Calculated properties

HfTi₃C₂N₂ [#47] by optB86b-vdW → density of states within about 0.2 eV of the Fermi level 0.295 states/eV per atom
BeCdSn₂SbAs₃ [#8] by PBEsol → lowest optical phonon at the zone centre (negative if imaginary) 49.99 cm⁻¹
Sc₂CuAgSe₄ [#8], at 1.5 GPa by MS-B86bl → volume 21.9 Å³/atom
Na₂HfCl₄Br₂ [#87] by r2SCAN (remark: without LO-TO splitting) → highest zone-center phonon 307 cm-1
CrAu4 [C2/m], +4.5% biaxial strain in the (001) plane, other dimensions held by vdW-DF-C09 → calculated band gap 0.00 eV
V₂CSn MAX phase by r2SCAN → density of states within about 0.2 eV of the Fermi level 0.682 states/eV per atom
Cd₂Mg₅Se₇ [#160] by PBEsol → lowest optical phonon at the zone centre (negative if imaginary) 20.57 cm⁻¹
Fe₃As₂ [#164] by rMS-RPBEl → magnetic moment 0.19 μB/atom
La₂SbTe [#12] by r2SCAN → lattice constant a 6.530 Å, lattice constant b 6.521 Å, lattice constant c 6.520 Å, density 6.306 g/cm³, mean distance to the nearest neighbour 3.260 Å, mean distance from Sb to its 6 nearest neighbours 3.262 Å
CdGa₂PbAs₄ [#121] by PBEsol → bulk modulus 58 GPa
MoPt3Al2 [P4/mmm] by SevenNet-l3i5 (machine-learned potential) → lowest optical phonon at the zone centre (negative if imaginary) 38.27 cm⁻¹
HfV2WO10 [P4] by PBEsol (remark: without LO-TO splitting) → highest zone-center phonon 982 cm-1
AlAs by optB88-vdW → calculated smallest direct gap 1.776 eV [expt.: smallest direct gap = 3.14 eV (zincblende, 300 K, transmission)]
Hf₂Ge [#140] by r²SCAN+SOC → volume 19.2 Å³/atom
CsNbF₃ [#221] by SevenNet-l3i5 (machine-learned potential) → highest zone-centre vibration of the computed cell 355.4 cm⁻¹
YSc2GaN4 [Cmmm], -2.4% biaxial strain in the (001) plane, other dimensions held by HSE06 → calculated band gap 1.39 eV